At the r²SCAN+rVV10 level, non-crystalline 25.8Al2O3-44HfO2-30.2BaO (mol%) (remark: a learned potential made the glass) shows a mass density (ρ) of 5.874 g cm⁻³, an elastic modulus (E) of 86.066 GPa, an average coordination number of the cations of 5.585, a mean bond distance of 2.223 Å and a formation energy per atom (E_form) of -3.430 eV atom⁻¹.